DFT results

Q: What does r2SCAN give for MgZnTe₂ [#216]?
A: The mean electron effective mass is 0.15 electron masses.

Q: What does r2SCAN give for gallium selenide [#58]?
A: The mean electron effective mass is 0.32 electron masses.
Experiment gives GaSe (hexagonal, P63/mmc) an electron mass of 1.6 m_e (along c).

Task: estimate the r2SCAN result for calcium plumbate [#55].
Answer: mean electron effective mass 0.41 electron masses

Task: estimate the r2SCAN+rVV10 result for Sc2Cr4InGa [R-3m].
Answer: mean electron effective mass 0.77 electron masses

Task: estimate the r2SCAN result for KCuZrSe3 [Cmcm].
Answer: mean electron effective mass 0.71 electron masses

Task: estimate the r2SCAN+rVV10 result for potassium tantalate [#221].
Answer: mean electron effective mass 0.45 electron masses
Experimentally, it has an electron mass of 0.8 m_e (perovskite, density-of-states, Seebeck coefficient).

Task: estimate the r2SCAN+rVV10 result for KBa₂SbO [#123].
Answer: mean electron effective mass 0.21 electron masses

Task: estimate the r2SCAN result for SrGa₂As₂O₇ [#155].
Answer: mean electron effective mass 1.71 electron masses

Task: estimate the r2SCAN result for MoTe2 [R3m].
Answer: mean electron effective mass 0.47 electron masses

Q: What does r2SCAN+rVV10 give for In₃AsTe₂Br₂ [#156]?
A: The mean electron effective mass is 0.14 electron masses.

Q: What does r2SCAN, without spin-orbit coupling give for antiperovskite Ca₃SbN?
A: The mean electron effective mass is 0.29 electron masses.

Q: What does r2SCAN+rVV10 give for BaTi₂SnO₆ [#160]?
A: The mean electron effective mass is 2.23 electron masses.

Task: estimate the r2SCAN result for Ba₇TiSn₆O₂₁ [#148].
Answer: mean electron effective mass 0.28 electron masses

Task: estimate the r2SCAN+D4 result for Zn₂SeCl₂ [#119].
Answer: mean electron effective mass 0.30 electron masses

Task: estimate the r2SCAN result for K2GeO3 [Cmc21].
Answer: mean electron effective mass 0.48 electron masses

Task: estimate the r2SCAN result for BaSrMgTeO₆ [#216].
Answer: mean electron effective mass 0.39 electron masses